Relaxed structures from a DFT study of interstitial Pd in Al4Sb3As (P-43m)

They can include metastable forms and reference structures, such as a clean host or a free molecule. Learned potentials proposed many of the starting structures, and made any amorphous part.

A periodic cell (Al24As6PdSb18, charge +2), relaxed in r2SCAN+rVV10:
49
Lattice="-6.0351 -6.0351 6.0351 -6.0351 6.0351 6.0351 -6.0351 0 -12.0703" pbc="T T T"
Sb -9.071 -0.051 -9.024
Al -10.643 4.57 -7.46
Al -7.568 1.422 -7.437
As -6.034 0.009 -6.075
Sb -9.095 3.014 -5.974
Sb -9.094 -3.039 -5.939
Al -4.578 1.44 -4.667
Al -10.766 -4.599 -4.564
Al -7.356 -1.461 -4.596
Al -10.678 1.4 -4.581
Al -13.519 4.563 -4.578
Sb -2.981 0.013 -3.093
Sb -12.215 -3.033 -2.997
Pd -8.992 -3.019 -3.024
Sb -9.038 -0.083 -3.025
Sb -15.105 0.015 -2.96
Sb -12.071 3.007 -2.985
Al -10.717 -1.485 -1.467
Al -4.506 -1.419 -1.465
Al -7.402 1.401 -1.469
Al -13.498 1.437 -1.389
Al -10.619 4.597 -1.438
Sb -8.975 -3.039 -0.113
Sb -8.99 3.011 -0.073
As -12.043 -0.004 0.009
As -5.957 0.001 -0.03
Al -13.497 -1.432 1.425
Al -7.39 -1.427 1.389
Al -10.516 1.411 1.377
Al -7.438 4.571 1.405
Al -4.566 1.441 1.463
Sb -12.047 -3.033 2.962
Sb -6.024 -3.044 3.008
Sb -9.011 -0.05 2.971
Sb -15.082 0.065 3.009
Sb -11.909 3.004 2.964
Sb -6.025 3.012 3.007
Al -13.342 1.428 4.543
Al -7.484 -4.598 4.571
Al -10.593 -1.479 4.554
Al -4.65 -1.43 4.632
Al -7.48 1.441 4.555
Sb -9.048 -3.04 6.026
As -12 -0.031 6.02
As -6.089 0 6.046
Sb -9.034 2.999 6.024
As -6.075 6.009 6.029
Al -7.546 -1.416 7.48
Al -10.595 1.44 7.481

A periodic cell (Al24As6PdSb18, charge +2, atomic moments summing to 1.2 μB), relaxed in r2SCAN+rVV10:
49
Lattice="-6.0351 -6.0351 6.0351 -6.0351 6.0351 6.0351 -6.0351 0 -12.0703" pbc="T T T"
Sb -9.015 -0.001 -9.038
Al -7.457 1.437 -7.45
Sb -9.052 -3.033 -6.032
As -6.005 0.001 -6.038
Sb -9.028 3.018 -6.02
Al -10.653 -4.631 -4.628
Al -13.473 -1.413 -4.6
Al -7.444 -1.423 -4.617
Al -10.632 1.446 -4.611
Al -4.582 1.434 -4.587
Al -13.511 4.579 -4.593
Sb -12.034 -3.028 -3.015
Pd -9.017 -3.011 -3.01
Sb -15.059 -0.012 -3.003
Sb -9.029 0.004 -3.014
Sb -3 -0.011 -3.033
Sb -12.052 3.022 -3.019
Al -16.637 -1.451 -1.438
Al -10.611 -1.426 -1.41
Al -4.577 -1.41 -1.426
Al -13.476 1.435 -1.45
Al -7.423 1.45 -1.419
Al -10.618 4.587 -1.435
Sb -9.001 -3.032 0.002
As -12.054 0.002 0.004
As -5.992 0.024 0.017
Sb -9.028 3.021 -0.008
Al -13.468 -1.449 1.441
Al -10.598 1.435 1.421
Al -7.447 4.586 1.442
Al -7.419 -1.41 1.451
Al -4.548 1.462 1.466
Sb -12.034 -3.014 3.023
Sb -6.01 -3.028 3.021
Sb -15.062 0.016 3.017
Sb -9.038 0 3.008
Sb -12.053 3.014 3.013
Sb -6.011 3.018 3.02
Al -7.47 -4.591 4.583
Al -10.571 -1.457 4.598
Al -4.6 -1.411 4.592
Al -13.434 1.409 4.629
Al -7.474 1.465 4.577
As -6.03 0.023 6.022
Sb -9.055 3.017 6.025
As -6.043 6.008 6.015
Sb -9.001 -3.021 6.055
As -12.009 -0.025 6.055
Al -10.586 1.446 7.493

A periodic cell (Al24As6PdSb18, charge +4), relaxed in r2SCAN+rVV10 with forces of up to 0.12 eV/Å left:
49
Lattice="-6.0351 -6.0351 6.0351 -6.0351 6.0351 6.0351 -6.0351 0 -12.0703" pbc="T T T"
Sb -9.019 -0.017 -9.038
Al -10.613 4.567 -7.487
Al -7.472 1.436 -7.448
As -5.992 0.015 -6.075
Sb -9.082 -3.059 -5.989
Sb -9.046 3.007 -6.006
Al -10.743 -4.692 -4.695
Al -7.421 -1.379 -4.671
Al -13.468 -1.391 -4.613
Al -10.668 1.427 -4.625
Al -4.604 1.443 -4.61
Sb -3.038 -0.031 -3.067
Sb -12.023 -3.058 -3.039
Pd -9.039 -3.031 -3.024
Sb -15.056 -0.021 -2.992
Sb -9.041 -0.04 -3.03
Sb -12.068 3.016 -3.026
Al -10.633 4.595 -1.461
Al -10.64 -1.423 -1.395
Al -4.615 -1.401 -1.434
Al -13.478 1.434 -1.44
Al -7.42 1.427 -1.421
Sb -8.977 -3.066 -0.041
As -12.068 -0.007 -0.003
As -5.998 0.021 0.014
Sb -9.038 3.011 -0.041
Al -13.47 -1.44 1.436
Al -7.413 -1.396 1.444
Al -10.609 1.427 1.394
Al -7.456 4.577 1.424
Al -4.556 1.446 1.457
Sb -6.024 -3.053 3.014
Sb -12.051 -3.02 3.015
Sb -9.063 -0.015 2.992
Sb -15.071 0.076 3
Sb -12.106 2.994 2.985
Sb -6.025 2.994 3.003
Al -7.502 -4.617 4.56
Al -10.564 -1.489 4.595
Al -4.631 -1.404 4.588
Al -7.489 1.452 4.561
Al -13.37 1.354 4.666
As -6.05 0.024 6.002
Sb -9.093 2.997 5.99
As -6.1 5.95 5.965
Sb -8.986 -3.044 6.065
As -11.972 -0.072 6.073
Al -10.583 1.431 7.496
Al -7.507 4.552 7.462

A periodic cell (Al24As6PdSb18), relaxed in r2SCAN+rVV10 with forces of up to 0.16 eV/Å left:
49
Lattice="-6.0351 -6.0351 6.0351 -6.0351 6.0351 6.0351 -6.0351 0 -12.0703" pbc="T T T"
Al -7.474 1.443 -7.492
Sb -9.066 -2.867 -6.107
As -6.035 0.027 -6.016
Sb -9.039 3.004 -6.042
Al -10.579 -4.605 -4.605
Al -7.48 -1.414 -4.583
Al -10.606 1.44 -4.603
Al -4.57 1.458 -4.583
Sb -12.064 -3.051 -3.061
Sb -12.077 3.02 -3.062
Sb -9.049 0.012 -3.004
Sb -3.023 -0.012 -3.018
Sb -6.015 3.01 -2.996
Al -10.608 -1.505 -1.502
Al -4.618 -1.455 -1.461
Al -13.504 1.46 -1.499
Al -16.64 -1.429 -1.424
Al -7.486 1.461 -1.429
Al -10.707 4.524 -1.387
Sb -9.044 -3.005 0.009
As -11.96 -0.016 -0.026
As -6.035 0.011 0.002
Sb -9.042 3.031 0.028
Pd -14.235 0.791 0.803
Al -7.486 -1.428 1.444
Al -1.461 -1.43 1.428
Al -4.588 1.46 1.445
Al -13.494 -1.496 1.461
Al -10.591 1.441 1.461
Al -7.463 4.598 1.46
Sb -6.066 -3.047 2.987
Sb -9.034 0.005 3.043
Sb -3.025 0.003 3.013
Sb -12.1 2.993 2.997
Sb -6.018 3.03 3.03
Sb -15.108 -0.073 3.172
Al -4.682 -1.412 4.52
Al -7.493 -4.602 4.59
Al -10.615 -1.438 4.6
Al -13.507 1.439 4.625
Al -7.478 1.475 4.598
As -6.037 -6.023 6.036
Sb -9.051 -3.021 6.027
As -6.048 0.016 6.038
Sb -9.066 3.032 6.028
As -12.051 0.004 6.052
Al -7.48 -1.456 7.468
Al -10.603 1.443 7.478
Sb -9.046 -0.011 9.038

A periodic cell (Al24As6PdSb18, charge -2), relaxed in r2SCAN+rVV10:
49
Lattice="-6.0351 -6.0351 6.0351 -6.0351 6.0351 6.0351 -6.0351 0 -12.0703" pbc="T T T"
Al -7.472 1.372 -7.544
Sb -9.046 -2.85 -6.046
As -6.01 0.012 -6.041
Sb -9.053 2.83 -6.042
Al -10.639 -4.648 -4.641
Al -7.48 -1.364 -4.578
Al -10.658 1.364 -4.583
Al -4.577 1.449 -4.589
Sb -3.027 -0.045 -3.064
Sb -12.058 -3.031 -3.041
Sb -6.055 -3.019 -3.035
Sb -9.062 0.006 -2.967
Sb -12.06 3.022 -3.03
Al -4.602 -1.448 -1.458
Al -13.592 1.428 -1.545
Al -10.641 -1.462 -1.442
Al -7.476 1.462 -1.431
Al -10.633 4.548 -1.399
Al -16.067 -0.869 -0.871
Sb -9.052 -3.003 0.018
As -11.998 0.01 0.007
As -6.044 -0.001 0.008
As -0.136 0.023 0.006
Sb -9.013 3.021 0.043
Pd -14.544 0.528 0.525
Al -13.605 -1.539 1.421
Al -7.489 -1.445 1.461
Al -10.589 1.442 1.453
Al -4.664 1.503 1.484
Al -7.388 4.502 1.516
Sb -12.06 -3.014 3.018
Sb -6.037 -3.038 3.009
Sb -9.03 0.019 3.041
Sb -3.044 -0.018 2.952
Sb -15.1 -0.018 3.17
Sb -5.821 3.166 3.175
Al -7.544 -4.606 4.54
Al -7.411 1.523 4.508
Al -10.62 -1.438 4.588
Al -4.617 -1.399 4.56
Al -13.511 1.459 4.627
Sb -9.09 -3.056 5.998
As -12.088 -0.016 6.036
As -6.085 -0.01 6.013
Sb -9.063 2.998 5.983
Al -7.486 -1.504 7.418
Al -10.646 1.449 7.416
Al -7.519 4.554 7.457
Sb -9.048 -0.01 8.882

A periodic cell (Al24As6PdSb18, charge -1, atomic moments summing to 0.3 μB), relaxed in r2SCAN+rVV10 with forces of up to 0.14 eV/Å left:
49
Lattice="-6.0351 -6.0351 6.0351 -6.0351 6.0351 6.0351 -6.0351 0 -12.0703" pbc="T T T"
Al -7.467 1.413 -7.504
Sb -9.048 -2.938 -6.047
As -6.021 0.006 -6.037
Sb -9.011 2.949 -6.004
Al -10.647 -4.616 -4.611
Al -7.475 -1.408 -4.583
Al -10.615 1.398 -4.59
Al -4.57 1.445 -4.598
Sb -12.029 3.05 -3.056
Sb -12.058 -3.019 -3.023
Sb -6.031 -3.004 -3.027
Sb -9.039 0.003 -2.983
Sb -3.023 -0.025 -3.041
Al -13.492 1.487 -1.515
Al -10.619 -1.458 -1.445
Al -4.593 -1.439 -1.437
Al -7.467 1.46 -1.419
Al -10.618 4.572 -1.412
Al -16.49 -1.268 -1.267
Sb -9.04 -3.007 0.011
As -12.028 0.006 -0.002
As -6.032 0.013 0.026
As -0.093 0.034 0.006
Sb -9.018 3.027 0.036
Pd -14.692 0.34 0.351
Al -1.478 -1.446 1.439
Al -13.488 -1.51 1.493
Al -7.479 -1.442 1.461
Al -10.605 1.454 1.454
Al -4.619 1.495 1.479
Al -7.42 4.555 1.492
Sb -6.04 -3.022 3.022
Sb -9.032 0.022 3.037
Sb -3.034 0.005 3
Sb -12.014 -3.037 3.054
Sb -15.084 -0.009 3.091
Sb -5.91 3.119 3.133
Al -7.533 -4.578 4.562
Al -10.602 -1.427 4.613
Al -4.611 -1.412 4.579
Al -13.496 1.474 4.6
Al -7.444 1.499 4.57
Sb -9.063 -3.019 6.041
As -12.081 0.002 6.039
As -6.055 0.007 6.032
Sb -9.061 3.015 6.02
Al -7.472 -1.458 7.467
Al -10.646 1.462 7.453
Sb -9.031 0.034 8.984

A periodic cell (Al24As6PdSb18, charge +3, atomic moments summing to 0.6 μB), relaxed in r2SCAN+rVV10:
49
Lattice="-6.0351 -6.0351 6.0351 -6.0351 6.0351 6.0351 -6.0351 0 -12.0703" pbc="T T T"
Sb -9.04 -0.03 -9.03
Al -10.628 4.569 -7.472
Al -7.51 1.425 -7.439
As -6.015 0.002 -6.068
Sb -9.095 -3.052 -5.97
Sb -9.067 3.01 -5.996
Al -10.752 -4.656 -4.633
Al -7.4 -1.427 -4.628
Al -10.67 1.415 -4.607
Al -4.591 1.435 -4.637
Sb -3.004 -0.011 -3.083
Sb -12.102 -3.045 -3.011
Pd -9.025 -3.028 -3.025
Sb -9.042 -0.053 -3.025
Sb -15.08 -0.006 -2.977
Sb -12.066 3.012 -3.008
Al -10.678 -1.433 -1.424
Al -4.557 -1.405 -1.448
Al -13.491 1.438 -1.419
Al -7.409 1.417 -1.447
Al -10.625 4.595 -1.449
Sb -8.984 -3.05 -0.08
Sb -9.017 3.009 -0.058
As -12.065 0 0.008
As -5.976 0.013 -0.008
Al -13.486 -1.442 1.431
Al -7.399 -1.413 1.414
Al -10.569 1.423 1.385
Al -7.445 4.569 1.411
Al -4.56 1.445 1.461
Sb -12.044 -3.026 2.987
Sb -6.021 -3.048 3.009
Sb -9.038 -0.03 2.975
Sb -15.075 0.062 3.003
Sb -12.008 3.001 2.984
Sb -6.024 3.003 3.008
Al -7.495 -4.604 4.563
Al -10.575 -1.48 4.572
Al -4.642 -1.411 4.606
Al -13.364 1.388 4.609
Al -7.486 1.447 4.557
Sb -9.016 -3.039 6.047
As -11.988 -0.053 6.046
As -6.071 0.012 6.025
Sb -9.064 2.997 6.007
As -6.092 5.979 5.994
Al -7.483 -1.408 7.472
Al -10.587 1.433 7.487
Al -7.496 4.557 7.478

A periodic cell (Al24As6PdSb18, charge +1, atomic moments summing to 0.6 μB), relaxed in r2SCAN+rVV10 with forces of up to 0.20 eV/Å left:
49
Lattice="-6.0351 -6.0351 6.0351 -6.0351 6.0351 6.0351 -6.0351 0 -12.0703" pbc="T T T"
Al -7.492 1.408 -7.51
As -6.059 -0.031 -6.057
Sb -9.097 2.975 -6.071
Sb -9.093 -3.047 -6.024
Al -10.674 -4.653 -4.615
Al -7.503 -1.455 -4.607
Al -10.701 1.432 -4.619
Al -4.575 1.394 -4.64
Sb -12.081 -3.047 -3.035
Sb -9.087 0.023 -3.024
Sb -3.037 -0.037 -3.039
Sb -12.171 2.988 -3.039
Pd -8.957 3.01 -2.844
Al -10.658 -1.464 -1.452
Al -4.608 -1.489 -1.477
Al -10.699 4.519 -1.453
Al -13.577 1.405 -1.444
Al -7.427 1.42 -1.421
Sb -9.063 -3.042 -0.038
As -6.034 -0.053 -0.002
As -12.111 -0.034 -0.021
Sb -9.076 2.973 0.025
Al -13.517 -1.511 1.417
Al -7.504 -1.488 1.435
Al -1.512 -1.465 1.409
Al -10.681 1.387 1.44
Al -4.601 1.415 1.44
Al -7.478 4.58 1.431
Sb -12.02 -3.058 2.986
Sb -6.061 -3.053 3.004
Sb -15.104 -0.066 3.015
Sb -9.078 -0.034 2.992
Sb -3.048 -0.034 3.016
Sb -12.108 2.988 2.995
Sb -6.061 2.978 2.995
Al -7.515 -4.613 4.568
Al -10.625 -1.467 4.588
Al -4.622 -1.485 4.578
Al -13.517 1.402 4.587
Al -7.514 1.415 4.56
Al -4.639 4.573 4.561
Sb -9.073 -3.052 6.03
As -12.076 -0.029 6.022
As -6.075 -0.035 6.008
Sb -9.088 2.977 6.003
As -6.084 5.997 6.011
Al -7.504 -1.479 7.468
Al -10.642 1.423 7.472
Sb -9.083 -0.037 9.037

A periodic cell (Al24As6PdSb18), relaxed in r2SCAN+rVV10 with forces of up to 0.15 eV/Å left:
49
Lattice="-6.0351 -6.0351 6.0351 -6.0351 6.0351 6.0351 -6.0351 0 -12.0703" pbc="T T T"
Sb -9.036 0.03 -9.067
Al -10.605 -1.413 -7.497
Al -7.466 1.492 -7.514
Sb -9.051 -3.001 -6.067
As -6.038 0.02 -6.078
Sb -9.064 3.035 -6.075
Al -10.623 -4.556 -4.61
Al -13.492 -1.437 -4.605
Al -7.468 -1.44 -4.638
Al -4.566 1.445 -4.646
Al -10.622 1.457 -4.636
Sb -9.037 0.022 -3.082
Sb -12.083 3.012 -3.069
Sb -12.023 -2.967 -3.014
Sb -3.011 0.021 -3.04
Al -7.45 1.508 -1.561
Al -4.578 -1.454 -1.497
Al -13.547 1.464 -1.498
Al -10.667 4.608 -1.513
Al -10.573 -1.373 -1.425
Sb -9.037 3.125 -0.061
Sb -9.02 -3.012 -0.025
As -12.118 0.032 -0.042
As -5.973 0.017 -0.034
Pd -8.538 0.491 0.439
Al -13.54 -1.425 1.397
Al -1.441 -1.415 1.425
Al -10.64 1.454 1.394
Al -4.571 1.467 1.423
Al -7.464 4.625 1.428
Al -7.434 -1.491 1.474
Sb -12.036 -2.978 2.927
Sb -5.988 -3.029 3.025
Sb -15.096 0.013 2.984
Sb -12.06 3.024 2.967
Sb -6.036 3.032 2.981
Sb -9.052 0.004 3.073
Al -13.508 1.455 4.542
Al -7.481 -4.573 4.577
Al -10.649 -1.46 4.584
Al -7.466 1.483 4.578
As -6.029 -6.011 6.016
Sb -9.038 -2.994 6.022
As -12.066 0.027 6.005
As -6.035 0.016 6.007
Sb -9.041 3.051 6.015
Al -10.607 1.463 7.436
Sb -9.061 0.001 9.004
Al -10.632 -1.426 10.591

A periodic cell (Al24As6PdSb18), relaxed in r2SCAN+rVV10:
49
Lattice="-6.0351 -6.0351 6.0351 -6.0351 6.0351 6.0351 -6.0351 0 -12.0703" pbc="T T T"
Al -7.479 1.443 -7.498
Sb -9.039 -3.022 -6.078
As -6.046 -0.031 -6.061
Sb -9.054 3.009 -6.056
Al -10.663 1.44 -4.654
Al -10.587 -4.565 -4.582
Al -7.485 -1.465 -4.596
Al -4.625 1.389 -4.595
Al -13.486 4.601 -4.603
Sb -12.077 -3.015 -3.034
Sb -2.988 0.013 -3.027
Sb -9.04 0.106 -3.042
Sb -12.054 3.013 -3.039
Pd -8.54 -2.522 -2.534
Al -10.611 -1.45 -1.469
Al -13.507 1.438 -1.484
Al -10.603 4.575 -1.462
Al -4.537 -1.427 -1.442
Al -7.445 1.481 -1.439
As -18.075 0.015 -0.005
As -12.078 -0.024 -0.037
As -6.024 -0.004 -0.02
Sb -9.04 3.019 0.003
Sb -9.065 -3.029 0.092
Al -13.515 -1.465 1.427
Al -7.451 -1.438 1.45
Al -10.609 1.393 1.385
Al -4.581 1.449 1.426
Al -7.466 4.593 1.437
Sb -12.047 -3.012 2.998
Sb -6.01 -3.02 3
Sb -15.063 -0.011 3.01
Sb -9.032 0.009 3.002
Sb -3.005 0.003 2.99
Sb -11.949 3.009 2.991
Sb -6.017 3.025 3.001
Al -7.45 -4.58 4.579
Al -10.604 -1.439 4.564
Al -4.568 -1.448 4.557
Al -13.494 1.458 4.586
Al -7.473 1.465 4.569
Sb -9.052 -3.026 6.003
As -12.056 0.002 6.017
As -6.047 -0.023 5.991
Sb -9.025 3.026 6.04
Al -7.486 -1.463 7.451
Al -10.608 1.448 7.459
Sb -9.044 -0.01 9.021
Al -10.609 -1.438 10.61

A periodic cell (Al24As6PdSb18, charge -1, atomic moments summing to 0.2 μB), relaxed in r2SCAN+rVV10 with forces of up to 0.14 eV/Å left:
49
Lattice="-6.0351 -6.0351 6.0351 -6.0351 6.0351 6.0351 -6.0351 0 -12.0703" pbc="T T T"
Al -7.447 -1.419 -10.585
Sb -9.04 0.018 -9.031
Al -7.483 1.487 -7.473
Al -10.606 -1.415 -7.445
As -12.05 -6.02 -6.007
Sb -9.058 -2.996 -6.015
As -12.053 0.019 -6.004
As -6.051 0.027 -6.042
Sb -9.06 3.054 -6.023
Al -10.625 -4.565 -4.564
Al -7.494 -1.406 -4.597
Al -4.613 1.431 -4.56
Al -10.61 1.467 -4.561
Sb -12.093 -2.976 -3.024
Sb -9.033 0.03 -2.99
Sb -2.973 0.045 -3.024
Sb -12.058 3.036 -2.985
Al -10.657 -1.402 -1.458
Al -4.503 -1.42 -1.464
Al -13.554 1.467 -1.458
Al -16.639 -1.398 -1.45
Al -7.473 1.523 -1.432
Al -10.619 4.623 -1.433
Pd -6.535 -2.438 -0.455
Sb -9.178 -2.982 0.039
As -12.109 0.028 -0.019
As -6.019 0.109 0.004
Sb -9.066 3.044 0.02
Al -10.622 1.435 1.422
Al -13.532 -1.405 1.454
Al -7.523 -1.411 1.54
Al -4.563 1.485 1.477
Al -7.466 4.573 1.46
Sb -12.031 3.054 2.924
Sb -12.072 -2.986 3.002
Sb -15.079 0.047 3.048
Sb -6.02 3.034 3.045
Sb -6.043 -2.977 3.081
Sb -9.073 0.061 3.068
Al -7.459 -4.566 4.627
Al -10.623 -1.461 4.598
Al -13.497 1.493 4.624
Al -7.45 1.473 4.623
Sb -9.04 -2.998 6.044
As -12.082 -0.025 6.032
Sb -8.992 3.058 6.048
Al -10.717 1.57 7.4
Al -7.508 -1.394 7.5
Sb -9.112 0.084 9.005

A periodic cell (Al24As6PdSb18, charge -1, atomic moments summing to 0.3 μB), relaxed in r2SCAN+rVV10:
49
Lattice="-6.0351 -6.0351 6.0351 -6.0351 6.0351 6.0351 -6.0351 0 -12.0703" pbc="T T T"
Al -7.477 1.419 -7.501
As -6.019 0.003 -6.05
Sb -9.052 -2.974 -6.041
Sb -9.046 2.968 -6.034
Al -10.631 -4.61 -4.61
Al -7.476 -1.412 -4.601
Al -10.625 1.417 -4.579
Al -4.581 1.448 -4.599
Sb -12.064 -3.022 -3.022
Sb -6.035 -3.01 -3.04
Sb -9.036 0.001 -3.004
Sb -3.028 -0.016 -3.037
Sb -12.071 3.018 -3.027
Sb -6.033 3.011 -3.029
Al -10.601 -1.459 -1.455
Al -4.595 -1.453 -1.45
Al -16.642 -1.414 -1.415
Al -13.504 1.435 -1.443
Al -7.47 1.457 -1.437
Al -10.623 4.578 -1.445
Sb -9.04 -3.019 0.004
Pd -15.056 0.011 0.014
As -12.002 0.002 -0.004
As -6.037 -0.001 0
As -0.071 0.006 -0.008
Sb -9.036 3.024 0.003
Al -7.477 -1.453 1.45
Al -1.466 -1.457 1.443
Al -13.506 -1.437 1.429
Al -4.604 1.461 1.437
Al -7.464 4.576 1.447
Al -10.588 1.457 1.457
Sb -6.036 -3.012 3.033
Sb -15.082 0 3.048
Sb -9.044 -0.01 3.031
Sb -3.03 0.004 2.991
Sb -6.019 3.026 3.037
Al -7.522 -4.578 4.57
Al -10.634 -1.455 4.589
Al -4.59 -1.41 4.59
Al -13.498 1.467 4.591
Al -7.483 1.455 4.59
Sb -9.068 -3.012 6.031
As -12.072 0.004 6.033
As -6.048 0.003 6.038
Sb -9.065 3.016 6.025
Al -7.474 -1.457 7.472
Al -10.643 1.466 7.471
Sb -9.049 0.006 9.008

A periodic cell (Al24As6PdSb18), relaxed in r2SCAN+rVV10:
49
Lattice="-6.0351 -6.0351 6.0351 -6.0351 6.0351 6.0351 -6.0351 0 -12.0703" pbc="T T T"
Al -7.529 1.412 -7.495
As -6.049 -0.008 -6.067
Sb -9.108 2.989 -6.079
Sb -9.082 -2.92 -6.048
Al -10.684 -4.544 -4.551
Al -7.444 -1.457 -4.589
Al -10.652 1.421 -4.609
Al -4.628 1.464 -4.627
Sb -9.061 -0.021 -3.055
Sb -3.062 0.002 -3.073
Sb -6.104 3.038 -3.09
Sb -12.126 -3.007 -2.991
Sb -12.098 2.99 -3.034
Al -10.619 -1.449 -1.463
Al -4.612 -1.443 -1.487
Al -13.529 1.422 -1.472
Al -7.503 1.449 -1.493
Al -10.65 4.571 -1.474
Pd -15.661 0.496 -0.538
Sb -9.064 -3.028 -0.027
As -12.053 0.002 -0.032
As -6.063 -0.003 -0.044
As -0.106 -0.007 -0.008
Sb -9.078 3.003 -0.039
Al -7.487 -1.462 1.414
Al -13.586 -1.409 1.353
Al -10.617 1.43 1.424
Al -4.615 1.44 1.394
Al -7.527 4.595 1.392
Sb -6.117 2.98 2.946
Sb -6.057 -3.042 2.993
Sb -15.125 -0.003 2.993
Sb -9.066 -0.031 2.99
Sb -3.054 -0.007 2.969
Sb -12.073 2.981 3.001
Al -7.536 -4.596 4.548
Al -10.675 -1.458 4.533
Al -4.636 -1.43 4.541
Al -4.675 4.51 4.513
Al -13.547 1.431 4.561
Al -7.53 1.433 4.568
Sb -9.099 -3.016 5.98
As -12.104 -0.009 5.991
As -6.069 0 6.001
Sb -9.094 3.018 5.994
Al -7.476 -1.496 7.419
Al -10.671 1.443 7.423
Al -7.521 4.54 7.477
Sb -9.085 -0.042 8.914

A periodic cell (Al24As6PdSb18), relaxed in r2SCAN+rVV10:
49
Lattice="-6.0351 -6.0351 6.0351 -6.0351 6.0351 6.0351 -6.0351 0 -12.0703" pbc="T T T"
Sb -9.033 0.002 -9.054
Al -10.614 -1.402 -7.453
Al -7.461 1.454 -7.489
Sb -9.044 -3.003 -6.041
As -6.022 0.003 -6.04
Sb -9.041 3.017 -6.05
Al -10.611 -4.576 -4.6
Al -13.505 -1.449 -4.596
Al -7.471 -1.444 -4.595
Al -4.571 1.441 -4.6
Al -10.613 1.463 -4.593
Al -13.502 4.593 -4.594
Sb -12.055 -3.011 -3.026
Sb -6.027 -3.01 -3.024
Sb -3.003 -0.106 -3.019
Sb -15.067 -0.009 -3.02
Sb -9.054 -0.001 -3.031
Sb -12.058 3.027 -3.021
Sb -6.045 3.006 -3.041
Al -16.645 -1.444 -1.451
Al -10.657 -1.399 -1.451
Al -7.484 1.444 -1.459
Al -13.514 1.465 -1.456
Al -10.611 4.597 -1.454
Al -4.617 -1.452 -1.41
Sb -9.049 -3.009 -0.102
As -18.091 0.004 -0.009
As -12.08 0.03 0.01
As -6.04 0.015 0.009
Sb -9.041 3.021 -0.022
Al -13.52 -1.446 1.436
Al -7.471 -1.445 1.435
Al -10.611 1.472 1.439
Al -7.442 4.571 1.407
Al -4.572 1.447 1.453
Pd -8.599 -3.471 2.561
Sb -5.935 -3.02 3.015
Sb -15.085 0.002 3
Sb -9.037 0.024 3.003
Sb -6.014 3.021 3.01
Al -10.582 -1.482 4.541
Al -7.467 -4.599 4.577
Al -13.485 1.424 4.566
Al -7.474 1.473 4.581
Sb -9.036 -3.026 6.038
As -12.035 -0.02 6.003
As -6.043 0.027 6.041
Sb -9.042 3.025 6.036
Al -10.592 1.42 7.457

A periodic cell (Al24As6PdSb18, charge -1, atomic moments summing to 0.2 μB), relaxed in r2SCAN+rVV10 with forces of up to 0.10 eV/Å left:
49
Lattice="-6.0351 -6.0351 6.0351 -6.0351 6.0351 6.0351 -6.0351 0 -12.0703" pbc="T T T"
Al -7.46 -1.433 -10.612
Sb -9.043 0.014 -9.06
Al -10.617 -1.416 -7.479
Al -7.473 1.453 -7.486
Sb -9.049 -3.001 -6.055
As -6.027 0.019 -6.04
Sb -9.038 3.02 -6.022
Al -10.606 -4.569 -4.589
Al -13.493 -1.422 -4.593
Al -7.499 -1.413 -4.614
Al -10.636 1.445 -4.606
Al -4.592 1.504 -4.617
Sb -12.065 -3.002 -3.022
Sb -6.113 -3.002 -3.021
Sb -15.071 0.015 -3.025
Sb -9.051 0.031 -3.03
Sb -2.994 0.108 -3.039
Sb -12.067 3.02 -3.016
Al -10.62 -1.421 -1.468
Al -4.572 -1.432 -1.456
Al -7.438 1.442 -1.452
Al -10.636 4.63 -1.478
Al -16.615 -1.431 -1.436
Al -13.505 1.44 -1.44
Sb -9.04 3.034 -0.097
Sb -9.042 -2.994 -0.03
As -18.069 -0.001 0.013
As -12.054 0.007 -0.002
As -6.012 0.016 0.006
Al -7.463 -1.456 1.433
Al -13.512 -1.425 1.438
Al -10.609 1.48 1.44
Al -4.569 1.473 1.439
Al -7.451 4.574 1.445
Pd -9.463 3.468 2.596
Sb -12.068 -2.993 3.015
Sb -6.015 -3.004 3.017
Sb -15.071 0.026 3.013
Sb -9.051 -0.012 2.991
Sb -5.987 3.039 3.022
Al -7.513 1.503 4.536
Al -7.428 -4.573 4.615
Al -10.601 -1.453 4.588
Al -13.496 1.434 4.623
Sb -9.023 -3.007 6.035
As -12.04 0.008 6.042
As -6.054 0.027 6.006
Sb -9.04 3.047 6.042
Al -10.605 1.475 7.477

A periodic cell (Al24As6PdSb18, charge -1, atomic moments summing to 0.2 μB), relaxed in r2SCAN+rVV10:
49
Lattice="-6.0351 -6.0351 6.0351 -6.0351 6.0351 6.0351 -6.0351 0 -12.0703" pbc="T T T"
Al -7.475 -1.443 -10.611
Al -10.617 -1.459 -7.471
Al -7.497 1.441 -7.485
Sb -9.048 -3.039 -6.044
As -6.056 0.015 -6.025
Sb -9.069 3.005 -6.027
Al -10.622 -4.6 -4.587
Al -13.516 -1.46 -4.581
Al -7.504 -1.444 -4.601
Al -10.639 1.416 -4.595
Al -4.587 1.464 -4.589
Sb -12.075 -3.035 -3.018
Sb -9.06 -0.006 -3.022
Sb -3.006 0.012 -3.035
Sb -12.074 3 -3.017
Sb -6.043 3.011 -3.019
Al -10.629 -1.461 -1.461
Al -4.531 -1.535 -1.519
Al -10.667 4.618 -1.452
Al -16.656 -1.42 -1.414
Al -13.511 1.413 -1.447
Al -7.458 1.419 -1.45
Sb -9.063 3.009 -0.084
Sb -9.052 -3.028 -0.02
As -12.071 -0.037 -0.009
As -6.002 -0.039 -0.043
Al -13.53 -1.462 1.439
Al -7.449 -1.476 1.405
Al -10.621 1.422 1.428
Al -4.596 1.414 1.419
Al -7.482 4.552 1.443
Pd -8.715 2.633 2.645
Sb -6.027 -3.024 3.016
Sb -9.056 -0.107 3.012
Sb -15.092 -0.013 3.016
Sb -3.025 -0.012 3.017
Sb -12.093 2.99 2.975
Sb -5.968 3.002 3.024
Al -7.489 -4.57 4.586
Al -10.66 -1.467 4.625
Al -13.515 1.444 4.581
Al -7.494 1.437 4.578
As -6.047 -6.022 6.042
Sb -9.059 -3.026 6.044
As -12.088 0.008 6.046
As -6.047 -0.027 6.03
Sb -9.036 3.003 6.059
Al -10.628 1.447 7.48
Sb -9.055 -0.009 9.049
